Calculated properties

HSE06 on r2SCAN geometries predicts that an O atom (bonded to 2 In and 1 Ga; 2.91 Å from the defect) at an O vacancy holding two H (charge 0; as two H on metals; the missing O was bonded to 1 In and 2 Ga; nearest metals Ga at 1.9 Å, Ga at 2.0 Å, In at 2.3 Å, In at 3.2 Å and Ga at 3.2 Å) in indium gallium oxide (amorphous, 3 In per 1 Ga) (remark: such values missed their lab check; a learned potential made the glass) has a C_Q(¹⁷O) of 5.04 MHz.
r2SCAN predicts that interstitial carbon at the commensurate interface between tetragonal-phase WSi2(110) and silicon-terminated 3C-SiC(111) (most stable site, solute coverage 1 atom per 0.71 nm², 4:9 coincidence cell, 0.2° rotation, SiC strained -1.7% and -2.5%) (remark: an idealized interface, with no sites tried inside the SiC) has a shortest C–Si interatomic distance involving the solute of 1.81 Å, a shortest C–W interatomic distance involving the solute of 2.38 Å, a Bader charge of the C solute of -2.61 e and a Voronoi volume of the C solute of 10.6 Å^3.
rev-vdW-DF2 predicts that the reaction Ru(C6H6)* + O* → Ru(cyclo[CCHCHCHCHCH])* + OH* on Ru(0001) (remark: this method missed its lab check) has an activation energy Ea (reference: reactants adsorbed separately) of 1.83 eV.
PBEsol (partly with r2SCAN force constants) + T-matrix and Boltzmann transport predicts that a phosphorus atom occupying a zinc lattice site in IGZO (No. 160) (ordered model, q = +3, n_def = 1×10²⁰ cm⁻³, without phonon-carrier scattering) (remark: the same calculation in r2SCAN missed its lab check on dopants that give free carriers; the real, disordered material conducts heat much less well) has a mean inverse phonon lifetime at 0.5 THz from the defect mass difference alone of 0.0015 ns⁻¹, a mean inverse phonon lifetime at 1 THz from the defect mass difference alone of 0.025 ns⁻¹, a mean inverse phonon lifetime at 1.5 THz from the defect mass difference alone of 0.13 ns⁻¹, a mean inverse phonon lifetime at 2 THz from the defect mass difference alone of 0.51 ns⁻¹, a mean inverse phonon lifetime at 3 THz from the defect mass difference alone of 7.0 ns⁻¹ and a mean inverse phonon lifetime at 4 THz from the defect mass difference alone of 17 ns⁻¹.
B3LYP-D4/C-PCM gives the second transition state in the aqueous cleavage of the Si-H bond of Si(GeH3)(OH)2-H (a cluster model of SiGe) by F⁻ (3 further explicit waters, etchant at 1 mol/L, associative path; at this point: Si-H breaks) a Si-H bond distance (bond to the leaving group) of 2.594 Å and a magnitude of the imaginary vibrational frequency of 146 cm⁻¹.
r2SCAN gives an O vacancy holding one H in amorphous In-Zn oxide (In:Zn = 1:1) (charge +1, with H bonded to In at 1.97 Å, In at 1.98 Å, and 2.56 Å from the nearest O) (remark: a learned potential made the glass; this method's wavenumbers just missed their lab check) a highest-frequency H vibrational mode (harmonic) of 1343 cm⁻¹ and a Bader charge of the hydrogen atom of -0.50 e.
LAK on r2SCAN geometries predicts that an O atom (bonded to 2 In and 2 Zn; 3.71 Å from the defect) at interstitial H (charge -1; as a hydroxyl; nearest metals In at 2.3 Å, Zn at 2.4 Å, In at 2.5 Å, Zn at 2.5 Å and In at 2.7 Å) in amorphous In-Ga-Zn-O (In:Ga:Zn = 4:1:1) (remark: such values missed their lab check; a learned potential made the glass; it may ionize in a larger cell; metals trap two of the electrons, and in HSE06 such forms are almost never as stable as charge +1; the sign means little, as η is near 1) has a C_Q(¹⁷O) of -1.57 MHz.
r2SCAN+rVV10 on rescaled rev-vdW-DF2 geometries gives substitutional As at a top-layer Al site of the Al-terminated Al3Ti(110) surface (remark: the same calculation in rev-vdW-DF2 missed its lab check on pure metals) an As-on-Al defect formation energy E_f (chemical potentials: gas-phase AsH3 − 3/2 H2 for As, elemental solid for Al) of -1.67 eV and a segregation energy ΔE_seg referenced to a like site 5.4 Å beneath the surface (negative values favour this site) of -0.83 eV.
r2SCAN predicts that an O atom (bonded to 2 In and 1 Ga; to 3 In and 1 Ga without the defect; 2.56 Å from the defect) at interstitial H (charge -1; as H on metal; nearest metals In at 1.8 Å, In at 1.9 Å, Ga at 3.1 Å, Ga at 3.3 Å and In at 3.3 Å) in amorphous In-Ga-Zn-O (In:Ga:Zn = 10:1:1) (remark: not checked against measurements; a learned potential made the glass; usually not the lowest form at this charge; includes a lasting rearrangement of the glass; without the cell's charged background, about 0.2 eV higher per unit of positive charge; with the core hole its sign may differ) has an initial-state contribution to the O 1s binding energy shift from the average over O atoms in the defect-free film of -0.07 eV and an initial-state O 1s core-level binding energy shift relative to the same atom in the defect-free structure of 0.09 eV.
rev-vdW-DF2 predicts that Cp adsorbed on Al/Ni-terminated NiAl(110) precovered with 12.2 Al per nm² (1.64 nm² surface supercell) has a shortest C–Al bond length between adsorbate and surface of 2.02 Å and a maximum C-C bond length within the adsorbate of 1.57 Å.
B2GP-PLYP-D3(BJ)//ωB97X-D3(BJ) predicts that the gas-phase dissociative electron attachment e⁻ + Si(NMe2)(OMe)3 → Si(OMe)3 + NMe2⁻ (remark: not checked against measurements) has an Eth (thermochemical, 0 K) of 3.90 eV.
transition-state theory on optB88-vdW//r2SCAN+rVV10 predicts that the reaction MoCl5 → MoCl4* + Cl* at a full inhibitor layer of N,N-dimethylaniline (bound by PhNMe2 → C8H10N* + ½ H2; 2.0 per nm²), less one molecule per cell, on bare Mo(110) (1.54 nm² cell, gas at 10 Pa) (remark: not checked against measurements; an upper limit; with estimated vibrations) has a log10 of the reaction probability at 400 °C of 0.0.
harmonic transition-state theory on optB88-vdW//rev-vdW-DF2 predicts that the reaction SiI2CH2CHCH2* → SiICH2CHCH2* + I* on Ni/Si-terminated NiSi(111) (remark: the same calculation in rev-vdW-DF2 missed its lab check on barriers; the surface itself rearranges) has a log10 of the backward rate constant in site⁻¹ s⁻¹ at 300 °C and unit coverages of 7.1.
PBEsol + non-self-consistent spin-orbit coupling on rescaled r2SCAN geometries predicts that a free-standing 1.12 nm thick (10-10) film of molybdenum monophosphide (No. 187) (asymmetric slab of 8 atomic layers, ordered H adlayer (9.7 atoms/nm²) on the P-terminated top surface) has an electronic density of states D(EF) per atom of the conducting material of 0.525 states/(eV atom).
r2SCAN gives CoNbSi (No. 62) (lattice parameters b < a < c) a unit-cell parameter a of 6.213 Å, a b of 3.638 Å and a c-axis length of 6.997 Å.
DD-PBE0 on HSE06 geometries gives a phosphorus atom occupying a silicon lattice site adjacent to a vacant silicon site in 4H-carborundum (4H polytype, charge -1, spin 1, on the hexagonal site of Si and the quasi-cubic site of Si, about Cs symmetry, nucleus: Si with 4 C at 1.83 to 1.90 Å, 1.83 Å from the atom with the most spin, mean of 2 alike) a N↑ − N↓ in the atom's Voronoi cell of 0.007 electrons.
ωB97M-V//ωB97X-D3(BJ) gives the gas-phase dissociation MoH2F2⁺ (rearranged) → MoH2F⁺ (rearranged) + F (remark: not checked against measurements) a ΔE_diss(0 K) of 4.62 eV.
B2GP-PLYP-D3(BJ)//ωB97X-D3(BJ) predicts that S⁻ formation from gaseous RuS3 by electron-induced ion-pair dissociation, leaving a rearranged RuS2⁺ fragment (remark: not checked against measurements; the double hybrid and the other functionals disagree) has an Eth (thermochemical, 0 K) of 11.16 eV.
a mean-field microkinetic model on rev-vdW-DF2 (worse than guessing on published processes) predicts that thermal ALD of TiSi2 on Si-terminated C54-TiSi2(111) from Ti(N(CH3)2)2Cl2, then Si2H6 (doses: 10 Pa for 2 s then 100 Pa for 10 s, with 5 s purges) (remark: this model missed its lab check; growth from the precursor alone may be false; the model has no sink for the precursor's carbon, so any that stays limits growth; some by-products' volatility is assumed; saturation is unsure, as dense layers rebuild the surface; no growth of TiSi2, with solid SiC favoured; that may be false, as this functional puts deposition too far uphill; the precursor alone deposits more if its residues can form a compound) has a net Si loading per cycle at T = 300 °C of 0.0092 atoms/nm² and a net Ti loading per cycle at T = 300 °C of 0.00 atoms/nm².
ωB97X-D3(BJ) gives WOF4 + SiH2 → WO(SiH2F)F3 (insertion, gas phase) a Hirshfeld partial charge on W in the reaction product of 0.81 e and a Hirshfeld partial charge on Si in the reaction product of 0.32 e.
ωB97M-V/SMD//B3LYP-D4 predicts that HF2⁻-mediated Ge–Si bond scission in the SiGe model cluster GeF3-SiH3 in water (3 added explicit waters, c(etchant) = 1 mol/L, along the associative path) (remark: this method missed its lab check) has a Gibbs energy change ΔG for forming the prereaction complex from the separated reactants at 25 °C of 22.8 kJ mol⁻¹, a ΔG(INT1, adduct) at 25 °C relative to separated reactants of -9.8 kJ mol⁻¹, a Gibbs free energy of TS2 (Ge–F bond formation with H transfer) relative to the separated reactants at 25 °C of 2.0 kJ mol⁻¹, a relative free energy at 25 °C of the adduct formed as the second intermediate, with the sum of the isolated reactants set to zero of -0.4 kJ mol⁻¹, a G_rel of the 3rd TS (Ge–Si bond scission with H transfer, T = 25 °C, zero at isolated reactants) of 132.9 kJ mol⁻¹ and a G(product complex) − G(separated reactants) at 25 °C of -50.9 kJ mol⁻¹.
r2SCAN gives P42/nmc-phase Hf0.75Zr0.25O2 with 1.56% O-site vacancies left uncompensated (unstressed, disorder represented by a single Hf24Zr8O63 quasirandom cell) (remark: the same calculation in r2SCAN+rVV10 missed its lab check) a relative energy (polar Pca2_1 phase = 0) of 66.3 meV per formula unit.
ωB97M-V/SMD//B3LYP-D4 gives the aqueous oxidation of the Si-H bond of SiH(SiH3)2-H (a cluster model of silicon) by H2O2 with H3O⁺ (+3 explicit H2O, [preassociated etchant] = 1 M, one-step oxidation) (remark: this method missed its lab check; probably too high, as this functional overestimates saddles with a long O-O bond) a gas-phase electronic contribution to the activation free energy at 25 °C of 43.1 kJ mol⁻¹, a solvation part of ΔG_act (continuum model, T = 25 °C) of 60.0 kJ mol⁻¹, a zero-point vibrational energy (ZPVE) contribution to the Gibbs energy of activation at 25 °C of -5.9 kJ mol⁻¹, a thermal enthalpy contribution to the Gibbs free energy of activation at 25 °C of 2.2 kJ mol⁻¹ and an entropic contribution (−TΔS‡) to the Gibbs free energy of activation at 25 °C of 45.1 kJ mol⁻¹.
r2SCAN predicts that an intact O2 molecule in the interstitial space of amorphous In–Ga–Zn oxide (In/Ga/Zn = 2/3/1) (site next to a void, relaxing at q = 0 to triplet O2 with no O–metal bonds) (remark: a learned potential made the glass; not checked against measurements, and a related check on crystals missed; one site in one model; includes a lasting rearrangement of the glass) has a (2−/0) charge transition level below the CBM of 0.59 eV and a (2−/−) charge transition level below the CBM of 0.62 eV.
ωB97X-D3(BJ) gives gaseous Mo(CO)2(NO)⁻ (singlet, anion of: dicarbonyl(nitrosyl)molybdenum) a centre-to-ligand Mo–C distance of 1.918 Å, a distance between the molybdenum and nitrogen atoms of 1.784 Å, a C-Mo-C bond angle of 75 deg, a smallest C–Mo–N bond angle of 105 deg and a maximum C-Mo-N angle of 106 deg.
r2SCAN+rVV10 predicts that the etch step *PtF3 + *F → PtF4(g) (the Pt is an adatom, and takes F from the terrace) on Pt(111) with 0.9×10¹⁴ F/cm² on its terrace (surface unit cell of 1.07 nm²) (remark: its electronic state is in doubt) has a ZPE(TS) − ZPE(IS) of -0.01 eV.
HSE06 predicts that N on O's site in amorphous In-Ga oxide (In:Ga = 1:2) (at an O site originally bonded to Ga at 1.94 Å, Ga at 1.97 Å, In at 2.19 Å) (remark: a learned potential made the glass; not checked against measurements, and a related check on crystals missed; a single hole may be bound too weakly; one site in one model) has an effective electron correlation energy (U) of 0.40 eV.
scalar-relativistic r2SCAN gives an isolated pair of neutral Ne and S atoms (lowest electronic state found, the interaction energy over the bare nuclei's repulsion) (remark: not checked against measurements) a screening function φ(0.8 Å) of 0.0303, a screening function φ(0.9 Å) of 0.0204, a screening function φ(1 Å) of 0.0140, a screening function φ(1.1 Å) of 0.00978, a screening function φ(1.2 Å) of 0.00698 and a screening function φ(1.3 Å) of 0.00510.
LC-ωPBE-D3(BJ)/SMD//B3LYP-D4 predicts that the oxidation of the Ge–Si bond in the SiGe cluster model Ge(SiH3)(OH)2-SiH3 by HO2⁻ in water (6 extra explicit H2O, [etchant] = 1 M, multistep oxidation pathway) (remark: this method missed its lab check; the change with temperature is unreliable; ωB97M-V's barriers for Ge and SiGe are far above those from measured etch rates) has a log10(k_Eyring/s⁻¹) per bond at 80 °C with 1 mol/L etchant of 5.3.
ωB97M-V/SMD//B3LYP-D4 gives the first TS on the Si-N cleavage pathway for OH⁻ attack on the silicon nitride model cluster Si(NH2)2(OH)-NHSiH3 (solvent: water) (no further explicit waters, etchant at 1 mol/L, associative path; at this point: Si-O forms and H transfer) a bond order (Wiberg) of the Si–N linkage to the departing fragment of 0.69, an IAO charge on the central Si atom of 1.75 e, a partial charge on the leaving nitrogen from intrinsic atomic orbital analysis of -1.20 e and a bond order (Wiberg) of the nascent Si–O bond of 0.20.
transition-state theory on r2SCAN+rVV10 gives the reaction SiHCl* → SiCl* + H* (decomposition of an adsorbed fragment; the group's H moves to a surface Si atom that is two bonds from its site) bridging the two atoms of one dimer (Si and Si) on Si(001)-(2×1), bare except at the reaction site (surface cell area 2.36 nm²) (remark: this method missed its lab check on barriers; the path was followed in a higher electronic state) a log10(k/s⁻¹) at 400 °C of 6.2, a log10(k/s⁻¹) at 600 °C of 7.8, a log10(k/s⁻¹) at 800 °C of 8.8 and a log10(k/s⁻¹) at 1000 °C of 9.5.
r2SCAN+rVV10 predicts that the reaction C2H5* → H* + C2H4(g) (β-hydride elimination; the group's β H atom goes to a surface Ga atom that is two bonds from its site) at two neighbouring top atoms (Ga-C2H5 and Ga-H) on otherwise H-terminated GaN(0001) (H coverage of 3/4 monolayer, surface supercell of 1.05 nm²) has a R(H-Ga) in the transition-state geometry, new bond of 1.59 Å, a TS bond length of the C–H bond that is cleaved of 1.94 Å, a transition-state interatomic distance of the Ga–C bond broken in the reaction, smaller of two values of 2.19 Å, a R(Ga-C) in the transition-state geometry, longer of the two bonds broken of 3.04 Å and a lower-bound estimate of the transition structure's imaginary frequency of 281 cm⁻¹.